We ran transition-state theory on HSE06-D3(BJ)//r2SCAN+rVV10 on the reaction BuSH → SBu* + H* (by S-H scission, opening one of the surface's Si-Si bonds; BuSH = butanethiol) on H-passivated Si(100)-2×1 with each dimer atom bonded to one H (1.18 nm² cell, gas at 10 Pa) (remark: r2SCAN+rVV10 missed its lab check on sticking probabilities) and found that its common logarithm of the net per-site reaction rate in s⁻¹ at 150 °C, competition from other reactions ignored is -11.2, its common logarithm of the net per-site reaction rate in s⁻¹ at 250 °C, competition from other reactions ignored is -9.2, its common logarithm of the net per-site reaction rate in s⁻¹ at 350 °C, competition from other reactions ignored is -7.7 and its common logarithm of the net per-site reaction rate in s⁻¹ at 450 °C, competition from other reactions ignored is -7.4.
When the reaction O-[C3H9Si]* + Hf(NMe2)4 → O-Hf(NMe2)3* + [C3H9Si]NMe2 (Hf(NMe2)4 = tetrakis(dimethylamido)hafnium) at a full inhibitor layer of (dimethylamino)trimethylsilane (bound by SiMe3(NMe2) + H* → SiC3H9* + C2H7N; 0.7 per nm²) on methylated amorphous SiO2 (a model of SiOCH), with 2.8 Si-CH3 and 1.4 OH per nm² (1.45 nm² cell) is calculated with r2SCAN+rVV10 (remark: not checked against measurements; one patch of a glass that a learned potential made; the slab may have a lower form), the final-state energy with products adsorbed, relative to reactants at infinite separation is -0.84 eV and the reaction energy from the separated reactants to the separated products is -0.58 eV.
We ran PBEsol on antipolar orthorhombic (Pbca) Hf0.5Zr0.5O2 with Mn on 6.25% of the cation sites and compensating vacancies on 3.12% of the O sites (stress-free, one quasi-random Hf15Zr15Mn2O62 cell) (remark: not checked against measurements) and found that its relative energy with respect to the ferroelectric Pca2_1 phase is -11.9 meV per formula unit.
When slip by 1/3[11-20] on (0001) in ZrB2 (space group P6/mmm) (between atomic planes 1.78 Å apart) is calculated with LDA on r2SCAN geometries (remark: not checked against measurements), the γ_us (normal and lateral relaxation) is 3192 mJ/m².
When P_Ga in wurtzite gallium nitride (space group P6₃mc, #186) (charge +2, no free-carrier scattering, 1e20 defects/cm³, 300 K, relaxation-time approximation) is calculated with HSE06 (partly with r2SCAN force constants) + T-matrix and Boltzmann transport (remark: the same calculation in r2SCAN missed its lab check on dopants that give free carriers; the defect's scattering is probably a little low), the frequency below which phonons carry 50% of the heat is 2.2 THz and the phonon MFP at 50% thermal conductivity accumulation is 980 nm.
When O-site vacancy in 1:2 In:Ga amorphous oxide (cation atomic ratio) (180-atom sample no. 2, Fermi level at the conduction band minimum, against ½O2) is calculated with DD-PBE0 (remark: a learned potential made the glass; not checked against measurements; corrected for the glass's own relaxation), the E_form,min + E_mig (long-range), charge +2 is 5.07 eV.
We ran HSE06 on La_Cu in cuprite cuprous oxide (with the pure elements as reservoirs) (remark: a hybrid suits this metal reservoir poorly; not checked against measurements) and found that its formation energy (E_F = E_g/2) is -2.40 eV, its lowest-formation-energy charge state at midgap is 2 e, its formation energy in the +2 charge state with the Fermi level at the valence band maximum is -4.43 eV and its formation energy in the +1 charge state with the Fermi level at the valence band maximum is -3.16 eV.
We ran r2SCAN+rVV10 on the etch reaction ScF3(s) + 2 CH4(g) → ScF(CH3)2(g) + 2 HF(g) of bulk ScF3 (space group Pm-3m) and found that its overall reaction energy per removed atom is 9.14 eV.